{"compound": "AlGaO3", "space_group": "R3c", "system": "(11-20) plane strained biaxially by -2%", "method": "GGA-PBEsol", "energy relative to the unstrained structure [meV atom⁻¹]": 10.73, "average in-plane stress (tensile positive) [GPa]": -9.357}
{"compound": "TiNiAl", "space_group": "Amm2", "system": "+2% axial strain in the [010] direction", "method": "PET-OMat-S (machine-learned potential)", "energy relative to the unstrained structure [meV atom⁻¹]": 3.462, "uniaxial stress (+ tensile, − compressive) [GPa]": 3.888}
{"compound": "NiZnSn8", "space_group": "C222", "system": "(100) plane strained biaxially by +0.75%", "method": "PET-MAD-S 1.6 (machine-learned potential)", "energy relative to the unstrained structure [meV atom⁻¹]": 0.466, "average in-plane stress (tensile positive) [GPa]": 0.389}
{"compound": "cubic BaZrO3", "space_group": "Pm-3m", "system": "+0.75% biaxial strain in the (001) plane", "method": "rigid-ion Morse (force field)", "energy relative to the unstrained structure [meV atom⁻¹]": 2.120, "average in-plane stress (tensile positive) [GPa]": 3.005}
{"compound": "Li2CdSiS4", "space_group": "I-4", "system": "[001] axis strained by -3%, remaining dimensions unchanged", "method": "PBE+D3(BJ)", "energy relative to the unstrained structure [meV atom⁻¹]": 4.034, "uniaxial stress (+ tensile, − compressive) [GPa]": -1.925}
{"compound": "Ba2SnTiO6", "space_group": "P4/mmm", "system": "(110)-plane biaxial strain: +1%, cell clamped out of plane", "method": "rigid-ion Morse (force field)", "energy relative to the unstrained structure [meV atom⁻¹]": 3.128, "average in-plane stress (tensile positive) [GPa]": 3.640}
{"compound": "KZnP", "space_group": "P6_3/mmc", "system": "(0001) plane strained biaxially by +2%", "method": "PET-OMat-S+D3(BJ) (machine-learned potential)", "energy relative to the unstrained structure [meV atom⁻¹]": 8.787, "average in-plane stress (tensile positive) [GPa]": 2.805}
{"compound": "L10 PtZn", "space_group": "P4/mmm", "system": "(001)-plane biaxial strain: -3.6%, cell clamped out of plane", "method": "MACE-MPA-0 (machine-learned potential)", "energy relative to the unstrained structure [meV atom⁻¹]": 53.60, "average in-plane stress (tensile positive) [GPa]": -18.35}
{"compound": "ordered MoSe0.5Te1.5", "space_group": "P3m1", "system": "(0001) plane strained biaxially by +0.75%", "method": "CHGNet 0.3.0+D3(BJ) (machine-learned potential)", "energy relative to the unstrained structure [meV atom⁻¹]": 1.441, "average in-plane stress (tensile positive) [GPa]": 1.284}
{"compound": "HfZr2NbO8", "space_group": "I-4", "system": "-1% uniaxial strain along [001]", "method": "GGA-PBE", "energy relative to the unstrained structure [meV atom⁻¹]": 1.039, "uniaxial stress (+ tensile, − compressive) [GPa]": -2.519}
{"compound": "Ca3CdF8", "space_group": "Cmmm", "system": "[001] axis strained by -3%, remaining dimensions unchanged", "method": "GGA-PBE", "energy relative to the unstrained structure [meV atom⁻¹]": 6.218, "uniaxial stress (+ tensile, − compressive) [GPa]": -4.177}
{"compound": "ordered Ga0.5Al1.5O3", "space_group": "Cm", "system": "+2% axial strain in the [100] direction", "method": "PET-MAD-S 1.6+D3(BJ) (machine-learned potential)", "energy relative to the unstrained structure [meV atom⁻¹]": 2.361, "uniaxial stress (+ tensile, − compressive) [GPa]": 3.946}
{"compound": "In3Al4P3As4", "space_group": "R3m", "system": "-0.8% axial strain in the [0001] direction", "method": "r2SCAN meta-GGA", "energy relative to the unstrained structure [meV atom⁻¹]": 0.617, "uniaxial stress (+ tensile, − compressive) [GPa]": -1.026}
{"compound": "Pb3ZrTi2O9", "space_group": "Pmm2", "system": "(010) plane strained biaxially by -4.5%", "method": "GGA-PBEsol", "energy relative to the unstrained structure [meV atom⁻¹]": 38.24, "average in-plane stress (tensile positive) [GPa]": -11.15}
{"compound": "ordered SnS1.75Se0.25", "space_group": "R3m", "system": "[11-20] axis strained by +2.4%, remaining dimensions unchanged", "method": "PET-OMat-S (machine-learned potential)", "energy relative to the unstrained structure [meV atom⁻¹]": 3.134, "uniaxial stress (+ tensile, − compressive) [GPa]": 1.624}
{"compound": "KAg3Se2", "space_group": "C2/m", "system": "(010) plane strained biaxially by +1.6%", "method": "GGA-PBEsol", "energy relative to the unstrained structure [meV atom⁻¹]": 2.143, "average in-plane stress (tensile positive) [GPa]": 0.921}